DFT results

Calculations on FePdB2 (space group Pmc21) with PBEsol yield a volumetric mass density of 8.556 g/cm^3, an average nearest-neighbor distance of 1.965 Å, a lattice parameter a of 3.067 Å, a b-axis length of 4.285 Å, a c-axis length of 5.430 Å and an average Pd-site bond length (7 nearest neighbors) of 2.277 Å. Calculations on C1 N2 Zr3 (space group C2/m) (C2/m ordered phase, 50% dissimilar pairs) with r2SCAN yield a volumetric mass density of 6.995 g/cm^3, an average nearest-neighbor distance of 2.298 Å, a lattice parameter a of 17.00 Å, a b-axis length of 3.276 Å, a c-axis length of 5.674 Å and a conventional unit-cell parameter β of 109.5 deg. Calculations on Cu4 S1 Se1 Te2 (space group P3m1) with PBE yield a volumetric mass density of 5.826 g/cm^3, an average nearest-neighbor distance of 2.381 Å, a lattice parameter a of 3.885 Å, a c-axis length of 13.53 Å and an average Cu-site bond length (4 nearest neighbors) of 2.447 Å. Calculations on Ge2 Pd3 Pt2 Si3 (space group P3m1) with PBEsol yield a volumetric mass density of 9.390 g/cm^3, an average nearest-neighbor distance of 2.450 Å, a lattice parameter a of 3.684 Å, a c-axis length of 14.13 Å and an average Pd-site bond length (first coordination sphere) of 2.600 Å. With PBE, we obtain for Ga1 In1 N2 (space group P-4m2) a volumetric mass density of 6.388 g/cm^3, an average nearest-neighbor distance of 2.040 Å, a lattice parameter a of 3.378 Å, a c-axis length of 4.841 Å and an average In-site bond length (4 nearest neighbors) of 2.164 Å. With r2SCAN, we obtain for Ga2 Hg1 S4 (space group Ama2) a volumetric mass density of 4.836 g/cm^3, an average nearest-neighbor distance of 2.308 Å, a lattice parameter a of 7.767 Å, a b-axis length of 7.804 Å and a c-axis length of 10.61 Å. Experimentally, Ga2 Hg1 S4 (defect chalcopyrite, I-4) has a density of 5 g/cm³. With PBE, we obtain for Sn2SeTe (space group R-3m) a volumetric mass density of 6.101 g/cm^3, an average nearest-neighbor distance of 3.098 Å, a lattice parameter a of 4.409 Å, a c-axis length of 43.08 Å and an average Sn-site bond length (6 nearest neighbors) of 3.116 Å. Calculations on Ag2 Pd1 Sn1 (space group Fm-3m) with PBE yield a volumetric mass density of 9.938 g/cm^3, an average nearest-neighbor distance of 2.881 Å, a lattice parameter a of 6.654 Å and an average Pd-site bond length (8 nearest neighbors) of 2.881 Å. Calculations on Cu3 Mg2 O5 (space group Imm2) with PBEsol yield a volumetric mass density of 5.040 g/cm^3, an average nearest-neighbor distance of 1.953 Å, a lattice parameter a of 3.604 Å, a b-axis length of 17.78 Å, a c-axis length of 3.282 Å and an average Cu-site bond length (4 nearest neighbors) of 1.944 Å. Calculations on As4 S1 Se1 (space group P3m1) with rev-vdW-DF2 yield a volumetric mass density of 5.298 g/cm^3, an average nearest-neighbor distance of 2.585 Å, a lattice parameter a of 3.704 Å, a c-axis length of 21.67 Å and an average As-site bond length (first coordination sphere) of 2.760 Å. With PBE, we obtain for Cr1 N5 Ti3 Zr1 (space group I4mm) a volumetric mass density of 5.878 g/cm^3, an average nearest-neighbor distance of 2.075 Å, a lattice parameter a of 3.065 Å, a c-axis length of 21.45 Å and an average Cr-site bond length (6 nearest neighbors) of 2.153 Å. Calculations on Ag1 S1 Te1 Tl1 (space group P1) with PBE yield a volumetric mass density of 6.298 g/cm^3, an average nearest-neighbor distance of 2.627 Å, a lattice parameter a of 7.694 Å, a b-axis length of 7.699 Å, a c-axis length of 8.905 Å and an average Tl-site bond length (4 nearest neighbors) of 2.780 Å. With PBE+D3(BJ), we obtain for Sn3SSe5 (space group P3m1) a volumetric mass density of 5.792 g/cm^3, an average nearest-neighbor distance of 2.697 Å, a lattice parameter a of 3.806 Å, a c-axis length of 17.90 Å and an average Sn-site bond length (6 nearest neighbors) of 2.702 Å. With PBE, we obtain for BaAl2TiO6 (space group P4/mmm) a volumetric mass density of 5.240 g/cm^3, an average nearest-neighbor distance of 2.002 Å, a lattice parameter a of 3.769 Å, a c-axis length of 7.478 Å and an average Ti-site bond length (12 nearest neighbors) of 2.522 Å. Calculations on Ni (space group Fm-3m) (AFM stacking of FM (111) layers) with LDA yield a volumetric mass density of 9.761 g/cm^3 and an average nearest-neighbor distance of 2.417 Å. In experiments on Ni (Fm-3m), the density is 8.9 g/cm³ (fibre). With PBEsol, we obtain for Al3 C6 Nb4 (space group P6<sub>3</sub>/mmc) a volumetric mass density of 6.064 g/cm^3, an average nearest-neighbor distance of 2.097 Å, a lattice parameter a of 3.232 Å, a c-axis length of 31.77 Å and an average Nb-site bond length (6 nearest neighbors) of 2.276 Å. With PBEsol, we obtain for Au2 Li4 Si1 Sn1 (space group R3m) a volumetric mass density of 7.808 g/cm^3, an average nearest-neighbor distance of 2.592 Å, a lattice parameter a of 4.393 Å, a c-axis length of 21.70 Å and an average Si-site bond length (14 nearest neighbors) of 2.836 Å. Calculations on SbB2N3 (space group P63/mmc) with rev-vdW-DF2 yield a volumetric mass density of 4.072 g/cm^3, an average nearest-neighbor distance of 1.892 Å, a lattice parameter a of 2.634 Å, a c-axis length of 25.16 Å and an average Sb-site bond length (6 nearest neighbors) of 2.634 Å. Calculations on Ba1 Na1 Si4 (space group P2/m) with PBEsol yield a volumetric mass density of 3.214 g/cm^3, an average nearest-neighbor distance of 2.626 Å, a lattice parameter a of 5.335 Å, a b-axis length of 3.959 Å, a c-axis length of 6.678 Å and a conventional unit-cell parameter β of 92.75 deg. Calculations on Ba3HfZr2O9 (space group Cmmm) with PBEsol yield a volumetric mass density of 6.970 g/cm^3, an average nearest-neighbor distance of 2.260 Å, a lattice parameter a of 5.906 Å, a b-axis length of 17.72 Å, a c-axis length of 4.176 Å and an average Ba-site bond length (first coordination sphere) of 2.953 Å. With PBEsol, we obtain for Ag1 Au4 In1 (space group R3) a volumetric mass density of 16.06 g/cm^3, an average nearest-neighbor distance of 2.885 Å, a lattice parameter a of 5.016 Å, a c-axis length of 14.38 Å and an average Ag-site bond length (16 nearest neighbors) of 3.208 Å. Calculations on ZnSnO2 (space group P4/nmm) with PBE+D3(BJ) yield a volumetric mass density of 6.044 g/cm^3, an average nearest-neighbor distance of 2.074 Å, a lattice parameter a of 3.879 Å, a c-axis length of 7.890 Å and an average Zn-site bond length (4 nearest neighbors) of 2.016 Å. Calculations on S1 Se2 Sn3 (space group Immm) with PBE yield a volumetric mass density of 5.619 g/cm^3, an average nearest-neighbor distance of 2.969 Å, a lattice parameter a of 4.236 Å, a b-axis length of 6.000 Å, a c-axis length of 12.70 Å and an average Sn-site bond length (6 nearest neighbors) of 2.997 Å. With PBEsol, we obtain for Cu1 Ni1 Se1 Te1 (space group R3m) a volumetric mass density of 7.992 g/cm^3, an average nearest-neighbor distance of 2.511 Å, a lattice parameter a of 3.650 Å, a c-axis length of 17.76 Å and an average Ni-site bond length (6 nearest neighbors) of 2.521 Å. With PBEsol, we obtain for Au2CdMnCl6 (space group R3) a volumetric mass density of 5.567 g/cm^3, a lattice parameter a of 6.615 Å and an average Au-site bond length (first coordination sphere) of 2.789 Å. With PBEsol, we obtain for Ge1 O7 Sc2 Si1 (space group Cm) a volumetric mass density of 3.838 g/cm^3, an average nearest-neighbor distance of 1.752 Å, a lattice parameter a of 6.463 Å, a b-axis length of 8.605 Å, a c-axis length of 4.821 Å and a conventional unit-cell parameter β of 102.4 deg. Calculations on La3LiAu2O6 (space group C2/m) with PBEsol yield a volumetric mass density of 6.813 g/cm^3, an average nearest-neighbor distance of 2.058 Å, a lattice parameter a of 6.591 Å, a b-axis length of 11.43 Å, a c-axis length of 6.319 Å and a conventional unit-cell parameter β of 110.7 deg. Calculations on Al1 Cu6 Ir1 (space group R-3m) with LDA yield a volumetric mass density of 10.60 g/cm^3, an average nearest-neighbor distance of 2.450 Å, a lattice parameter a of 4.041 Å, a c-axis length of 19.97 Å and an average Ir-site bond length (14 nearest neighbors) of 2.649 Å. Calculations on Ba1 O6 Sr1 Zr2 (space group P4/mmm) with PBEsol yield a volumetric mass density of 5.816 g/cm^3, an average nearest-neighbor distance of 2.249 Å, a lattice parameter a of 5.881 Å, a c-axis length of 4.156 Å and an average Zr-site bond length (6 nearest neighbors) of 2.079 Å. With rVV10, we obtain for Ge1 Sn1 Te2 (space group Pmc2<sub>1</sub>) a volumetric mass density of 5.802 g/cm^3, an average nearest-neighbor distance of 2.869 Å, a lattice parameter a of 4.393 Å, a b-axis length of 4.752 Å, a c-axis length of 12.24 Å and an average Te-site bond length (3 nearest neighbors) of 2.943 Å. Calculations on rocksalt WN with PBEsol yield a volumetric mass density of 16.41 g/cm^3, an average nearest-neighbor distance of 2.155 Å, a lattice parameter a of 4.311 Å and a d<sub>min</sub>(W–any atom) of 2.155 Å. In the lab, WN (Fm-3m) shows a = 4.12 Å (cubic, powder X-ray diffraction). In the lab, WN (phase not stated) shows a density of 15940 kg/m³, or 15.94 g/cm³. Calculations on Pb2 Se1 Te1 (space group Pmc2<sub>1</sub>) with rev-vdW-DF2 yield a volumetric mass density of 7.973 g/cm^3, an average nearest-neighbor distance of 3.055 Å, a lattice parameter a of 4.487 Å, a b-axis length of 4.491 Å, a c-axis length of 12.84 Å and an average Pb-site bond length (3 nearest neighbors) of 3.119 Å.